{"compound": "dissociation of adsorbed CHCCHCC into adsorbed CCCHCC and H on Al/Co-terminated CoAl(110) with 3.3 preadsorbed I atoms per nm²", "system": "0.91 nm² cell", "method": "harmonic transition-state theory on optB88-vdW//rev-vdW-DF2", "remark": "the same calculation in rev-vdW-DF2 missed its lab check on clean surfaces' barriers; the barrier may be too high, as the path starts above the reactants' lowest state", "log10(kf/s⁻¹) at 200 °C": 1.5, "log10(kf/s⁻¹) at 300 °C": 3.6, "log10(kf/s⁻¹) at 400 °C": 5.1, "log10(k_rev/s⁻¹) at 300 °C, per site at unit coverages": 3.8}
{"compound": "CH₃CH(CH₃)OH(a) → CH₃CH(CH₃)O(a) + H(a) on the Co(0001) facet", "method": "harmonic transition-state theory on rev-vdW-DF2", "remark": "this method missed its lab check on barriers", "log10(kf/s⁻¹) at 200 °C": 6.9, "log10(kf/s⁻¹) at 300 °C": 8.0, "log10(kf/s⁻¹) at 400 °C": 8.7, "log10(k_rev/s⁻¹) at 300 °C, per site at unit coverages": 0.2, "common logarithm of the reaction probability per molecule striking the surface from the gas at 300 °C": -2.8}
{"compound": "the reaction SiHCl3* → SiHCl2* + Cl* on Si-terminated CoSi2(111) precovered with 16.1 Si per nm²", "system": "1.12 nm² cell", "method": "harmonic transition-state theory on optB88-vdW//rev-vdW-DF2", "remark": "the same calculation in rev-vdW-DF2 missed its lab check on clean surfaces' barriers", "log10(kf/s⁻¹) at 200 °C": 5.7, "log10(kf/s⁻¹) at 300 °C": 6.8, "log10(kf/s⁻¹) at 400 °C": 7.7, "log10(k_rev/s⁻¹) at 300 °C, per site at unit coverages": -0.3, "common logarithm of the reaction probability per molecule striking the surface from the gas at 300 °C": -5.4}
{"compound": "the reaction RhCl(PF3)2* + Al* → Rh(PF3)2* + AlCl* on Rh(211) precovered with 5.6 Al per nm²", "system": "1.78 nm² cell", "method": "harmonic transition-state theory on rev-vdW-DF2", "remark": "this method missed its lab check on clean surfaces' barriers; an adsorbed state may be short-lived; it may split as it lands; may be too fast, as any rise to the separated fragments isn't counted", "base-10 logarithm of the per-site forward rate constant in s⁻¹ at 200 °C and unit coverages": 12.7, "base-10 logarithm of the per-site forward rate constant in s⁻¹ at 300 °C and unit coverages": 12.7, "base-10 logarithm of the per-site forward rate constant in s⁻¹ at 400 °C and unit coverages": 12.7}
{"compound": "reaction AlH3(N(CH3)3)* → AlH2(N(CH3)3)* + H* on Al-terminated θ-CuAl2(001) precovered with 2.2 hfac per nm²", "system": "1.83 nm² cell, hfac: hexafluoroacetylacetonate", "method": "harmonic transition-state theory on r2SCAN+rVV10//rev-vdW-DF2", "remark": "the same calculation in rev-vdW-DF2 missed its lab check on clean surfaces' barriers; the surface itself rearranges; the layer rearranges into a lower form than its reference; the layer has a lower arrangement that the search missed; counts from the reactant's rearranged layer; the top may be too high, as its layer is in a higher form than the reactant's; the search may have missed a lower arrangement of the layer; may be too fast, as any rise to the separated fragments isn't counted", "log10(kf/s⁻¹) at 200 °C": 8.3, "log10(kf/s⁻¹) at 300 °C": 9.3, "log10(kf/s⁻¹) at 400 °C": 10.1}
{"compound": "reaction Ni(iPr-amd)* + H* → Ni* + HiPr-amd* on Al-terminated Ni2Al3(10-11)", "system": "HiPr-amd: N,N'-diisopropylacetamidine, iPr-amd: N,N'-diisopropylacetamidinate", "method": "harmonic transition-state theory on RPBE//rev-vdW-DF2", "base-10 logarithm of the per-site forward rate constant in s⁻¹ at 200 °C and unit coverages": -5.9, "base-10 logarithm of the per-site forward rate constant in s⁻¹ at 300 °C and unit coverages": -2.6, "base-10 logarithm of the per-site forward rate constant in s⁻¹ at 400 °C and unit coverages": -0.3, "log10(k_rev/s⁻¹) at 300 °C, per site at unit coverages": 4.9}
{"compound": "the reaction NH3* → NH2* + H* on Ru(10-15) precovered with 2.4 Me-amd per nm²", "system": "1.69 nm² cell, Me-amd: N,N'-dimethylacetamidinate", "method": "harmonic transition-state theory on optB88-vdW//rev-vdW-DF2", "remark": "the same calculation in rev-vdW-DF2 missed its lab check on clean surfaces' barriers", "log10(kf/s⁻¹) at 200 °C": 2.8, "log10(kf/s⁻¹) at 300 °C": 4.6, "log10(kf/s⁻¹) at 400 °C": 5.9, "log10(k_rev/s⁻¹) at 300 °C, per site at unit coverages": 0.1}
{"compound": "the reaction AlI3* → AlI2* + I* on Al-terminated Al3Ta(110) precovered with 8.6 CH3O per nm²", "system": "1.4 nm² cell", "method": "harmonic transition-state theory on r2SCAN+rVV10//rev-vdW-DF2", "remark": "the same calculation in rev-vdW-DF2 missed its lab check on clean surfaces' barriers; an adsorbed state may be short-lived; the layer has a lower arrangement that the search missed; the surface itself rearranges; only an estimate, as no saddle converged; may be too fast, as any rise to the separated fragments isn't counted", "log10(kf/s⁻¹) at 200 °C": 2.2, "log10(kf/s⁻¹) at 300 °C": 4.0, "log10(kf/s⁻¹) at 400 °C": 5.3}
{"compound": "MoOCl₃(a) → MoCl₃(a) + O(a) on the Si-terminated (110) face of Mo₅Si₃", "method": "harmonic transition-state theory on RPBE//rev-vdW-DF2", "remark": "a bond is so stretched that an adsorbate may be little more than its pieces; the barrier may be far too high, as the path may not begin at the reactant's lowest pose", "log10(kf/s⁻¹) at 200 °C": 5.3, "log10(kf/s⁻¹) at 300 °C": 6.6, "log10(kf/s⁻¹) at 400 °C": 7.6}
{"compound": "dissociation of adsorbed AlH(CH₃)₂ into adsorbed AlH(CH₃) and CH₃ on the Al/Ni-terminated NiAl(110) surface already bearing 7.5 CH₃ per nm²", "system": "0.94 nm² cell", "method": "harmonic transition-state theory on rev-vdW-DF2", "remark": "this method missed its lab check on clean surfaces' barriers; the layer rearranges into a lower form than its reference; an adsorbed state may be short-lived; the barrier may be far too high, as the path may not begin at the reactant's lowest pose; counts from the reactant's rearranged layer; the top may be too high, as its layer is in a higher form than the reactant's", "log10(kf/s⁻¹) at 200 °C": 6.0, "log10(kf/s⁻¹) at 300 °C": 7.2, "log10(kf/s⁻¹) at 400 °C": 8.0}
{"compound": "SiH₃N(CH₃)₂* dissociation to SiH₂N(CH₃)₂* and H* on Mo/Si-terminated t-MoSi₂(110)", "method": "harmonic transition-state theory on RPBE//rev-vdW-DF2", "log10(kf/s⁻¹) at 200 °C": 9.3, "log10(kf/s⁻¹) at 300 °C": 9.7, "log10(kf/s⁻¹) at 400 °C": 10.1, "log10(k_rev/s⁻¹) at 300 °C, per site at unit coverages": 9.0, "common logarithm of the reaction probability per molecule striking the surface from the gas at 300 °C": -4.0}
{"compound": "CH₃C(N)NCH₂O(a) → CH₃C(N)NCH₂(a) + O(a) on the Cu(111) facet", "method": "harmonic transition-state theory on RPBE//rev-vdW-DF2", "log10(kf/s⁻¹) at 200 °C": 5.6, "log10(kf/s⁻¹) at 300 °C": 6.9, "log10(kf/s⁻¹) at 400 °C": 7.8, "log10(k_rev/s⁻¹) at 300 °C, per site at unit coverages": 10.0}
{"compound": "reaction Hf(NH3)CpCl2* → Hf(NH2)CpCl2* + H* on Hf/N-terminated HfN(100)", "method": "harmonic transition-state theory on RPBE//rev-vdW-DF2", "remark": "the barrier may be too low, as DFT didn't follow the whole path", "log10(kf/s⁻¹) at 200 °C": 8.6, "log10(kf/s⁻¹) at 300 °C": 9.4, "log10(kf/s⁻¹) at 400 °C": 10.0, "log10(k_rev/s⁻¹) at 300 °C, per site at unit coverages": -7.7}
{"compound": "adsorbed Si₃H₈ → adsorbed SiH₃SiHSiH₃ + adsorbed H on Co/Si-terminated CoSi(100) bearing 2.6 acac ligands per nm²", "system": "1.56 nm² cell, acac: acetylacetonate", "method": "harmonic transition-state theory on rev-vdW-DF2", "remark": "this method missed its lab check on clean surfaces' barriers; an adsorbate has partly split; it may split as it lands", "log10(kf/s⁻¹) at 200 °C": 11.1, "log10(kf/s⁻¹) at 300 °C": 11.5, "log10(kf/s⁻¹) at 400 °C": 11.8}
{"compound": "reaction Ru(acac)3* → Ru(acac)2* + acac* on Al-terminated RuAl(100) precovered with 14.9 Al per nm²", "system": "1.61 nm² cell, acac: acetylacetonate", "method": "harmonic transition-state theory on r2SCAN+rVV10//rev-vdW-DF2", "remark": "the same calculation in rev-vdW-DF2 missed its lab check on clean surfaces' barriers; the layer is metastable; may be too fast, as any rise to the separated fragments isn't counted", "log10(kf/s⁻¹) at 200 °C": 9.7, "log10(kf/s⁻¹) at 300 °C": 10.4, "log10(kf/s⁻¹) at 400 °C": 10.8, "common logarithm of the reaction probability per molecule striking the surface from the gas at 300 °C": 0.0}
{"compound": "reaction Ni(CH2CHCH2)2* → Ni(CH2CHCH2)(CH2CHCH)* + H* on Ni-terminated δ-Ni2Si(100) (axes b < a < c) precovered with 7.6 H per nm²", "system": "1.05 nm² cell", "method": "harmonic transition-state theory on rev-vdW-DF2", "remark": "this method missed its lab check on clean surfaces' barriers; the layer rearranges into a higher form than its reference, and a lower one may exist; may be too fast, as any rise to the separated fragments isn't counted", "log10(kf/s⁻¹) at 200 °C": 4.7, "log10(kf/s⁻¹) at 300 °C": 6.1, "log10(kf/s⁻¹) at 400 °C": 7.0, "log₁₀ of the reaction probability per gas-surface collision at 300 °C, without blocking by the layer": 0.0}